Computed values

| Compound | Space group | System | Functional | Remark | Result |
|---|---|---|---|---|---|
| gaseous Y(NEtMe)2 | - | name: bis(ethylmethylamido)yttrium | ωB97M-V//ωB97X-D3(BJ) | not checked against measurements | adiabatic ionization energy (the cation is rearranged) 4.77 eV |
| cubic Ga₇AlAs₈ | F4̄3m | C substituting for Al, atomically ordered alloy | DD-RSH-CAM | this method missed its lab check | highest stable charge 1 e; lowest stable charge -1 e |
| diffusion of Ag along the coincidence interface between Rh(111) and Ti-terminated TiN(111) | - | 16:13 heterointerface supercell, azimuthal angle 13.9°, misfit strain of -0.4% and -0.4% accommodated in TiN | DFT-PBEsol | the same calculation in r2SCAN missed its lab check; an idealized interface; metastable, as the host can rebuild around the defect | migration barrier of the pair of substitutional Ag and a vacancy on Rh sites (along [-101]) 2.00 eV; migration barrier of the pair of substitutional Ag and a vacancy on Rh sites (along [1-21]) 2.00 eV |
| Ti on W's site in amorphous Ni55W45 | - | mean over sites | DFT-r2SCAN | a learned potential made the glass | Bader charge of Ti 1.34 e; Bader volume of Ti 9.8 Å³; magnetic moment of Ti 0 μB; distance from Ti to its nearest atom 2.47 Å |
| shorted metal-ferroelectric-metal structure of Pca2_1 Hf₀.₅Zr₀.₅O₂(001) with N-terminated TiN(111) as top and bottom electrodes | - | abrupt monodomain MFM stack, ordered alloy of 10 cation layers, rs-TiN strained to the ferroelectric's lattice, P with respect to cubic fluorite | PBEsol on r2SCAN+rVV10 geometries | not checked against measurements; an electrode reconstructed | out-of-plane electric field in the film (negative if it opposes the polarization) 6.9 MV/cm |
| orthorhombic Co₂Si (dicobalt silicide) | Pnma | randomly distributed substitutional Si on Co sites, 3.1 per 100 lattice sites, i.e. 5% of the Co sublattice, ferromagnetic initialization | DFT-PBEsol | - | density 7.66 g/cm³; volume change from the perfect crystal with as many sites (uncertain by 0.5 points or more) 1.1 % |
| one Si atom on a suspended h-BN monolayer with a six-atom vacancy formed by removing one ring | - | - | RPBE-D3(0) on r2SCAN+rVV10 geometries | barely checked against measurements | binding energy (at its deepest site, against the free atom, positive if bound) 6.36 eV; energy relative to an adatom on the pristine sheet (at its deepest site) -5.70 eV |
| orthorhombic IrSi (iridium monosilicide) | Pnma | Inᵢ diffusion, short axis b, intermediate axis a, long axis c | DFT-r2SCAN | not checked against measurements | migration barrier (along [010]) 2.24 eV; migration barrier (in all three dimensions) 2.71 eV; solution energy at the highest saddle (against bulk In) 5.02 eV |